CuAu-I ordered As2GaIn, Te(As)-Zn(Ga) pair, 0 charge state, (001) monolayer superlattice of In and Ga planes approximating the largely random alloy; r2SCAN (remark: such values missed their lab check; one k-point can split like atoms by about 0.3 eV); mean initial-state As 3d binding energy shift of 2 atoms at 3.0 Å from the defect centre, relative to the pristine crystal: -0.26 eV; initial-state As 3d core-level binding energy shift relative to the pristine crystal for an atom 3.2 Å from the defect center: -0.27 eV; mean initial-state As 3d binding energy shift of 2 atoms at 4.3 Å from the defect centre, relative to the pristine crystal: 0.06 eV